Calculated properties

At the DFT (r2SCAN) level, tetragonal Sc2CoNiC (P4/mmm) shows an E_form of -0.35 eV/atom.
At the DFT (r2SCAN) level, orthorhombic MnPd4Ag (Pmmm) shows an E_form of -0.23 eV/atom.
According to DFT (r2SCAN), monoclinic TiTa3Nb6 (P21/m) has an E_form of 0.02 eV/atom.
According to DFT (r2SCAN), orthorhombic Ti2Si (Pnma) has an E_form of -0.66 eV/atom.
According to DFT (r2SCAN), NiPdZn2 (Fm-3m) has an E_form of -0.37 eV/atom.
At the DFT (r2SCAN) level, tetragonal Ni4S (P-421c) shows an E_form of -0.11 eV/atom.
At the DFT (r2SCAN) level, Yb2Mn12P7 (P-6) shows an E_form of -0.74 eV/atom.
At the DFT (r2SCAN) level, trigonal K3NaPd2F9 (P-3m1) shows an E_form of -2.34 eV/atom.
At the r2SCAN+U+rVV10 level, triclinic KTlFe2Br8 (P-1) shows an E_form of -0.92 eV/atom.
According to DFT (r2SCAN), monoclinic CaY3Zr2N6 (C2/m) has an E_form of -1.87 eV/atom.
According to DFT (r2SCAN), rhombohedral CaNi2CuGa4 (R-3m) has an E_form of -0.34 eV/atom.
According to r2SCAN+rVV10, C18H38Cl4CrO4Zn2 (P-1) has an E_form of -0.35 eV/atom.
At the DFT (r2SCAN) level, monoclinic La4Al2O9 (P21/c) shows an E_form of -3.63 eV/atom.
According to DFT (r2SCAN), tetragonal CeMg5Ru2 (P42/ncm) has an E_form of -0.26 eV/atom.
At the DFT (r2SCAN) level, Pb2O3 (R-3c) shows an E_form of -1.03 eV/atom. Experiment gives Pb2O3 (P21/c) a formation enthalpy of -491.7 kJ/mol (298 K).
At the DFT (r2SCAN) level, Y6CoZn5 (Immm) shows an E_form of -0.34 eV/atom.
According to DFT (r2SCAN), Sc6Ni2Pt (Immm) has an E_form of -0.55 eV/atom.
According to DFT (r2SCAN), orthorhombic VRu2Ir (Amm2) has an E_form of -0.29 eV/atom.
At the r2SCAN+rVV10 level, monoclinic C12H12BrNO5 (P21) shows an E_form of -0.23 eV/atom.
According to DFT (r2SCAN), Sc6ZrS8 (Fm-3m) has an E_form of -2.12 eV/atom.
At the r2SCAN+U level, Li4V2F9 (P-3c1) shows an E_form of -3.14 eV/atom.
According to r2SCAN+rVV10, rhombohedral Sr2IrSi (R3m) has an E_form of -0.58 eV/atom.
According to DFT (r2SCAN), cubic RuIrGa2 (Fm-3m) has an E_form of -0.46 eV/atom.
According to DFT (r2SCAN), cubic RbAcPd6O8 (Pm-3) has an E_form of -1.12 eV/atom.
According to DFT (r2SCAN), rhombohedral Zr2AlN (R-3m) has an E_form of -1.15 eV/atom.
At the DFT (r2SCAN) level, MgRhAsO6 (P-31c) shows an E_form of -1.47 eV/atom.
At the r2SCAN+rVV10 level, triclinic rhenium pentabromide (P-1) shows an E_form of -0.36 eV/atom.
At the r2SCAN+rVV10 level, trigonal GaSiS3 (P-31m) shows an E_form of -0.65 eV/atom.
According to DFT (r2SCAN), Hf4CoCuAs2 (Pm) has an E_form of -0.73 eV/atom.
At the r2SCAN+U level, monoclinic EuCr(PO4)2 (C2/c) shows an E_form of -2.77 eV/atom.
At the DFT (r2SCAN) level, rhombohedral Ca4Y3ScSe8 (R-3m) shows an E_form of -2.12 eV/atom.
At the r2SCAN+rVV10 level, trigonal KCaSbI6 (P312) shows an E_form of -1.13 eV/atom.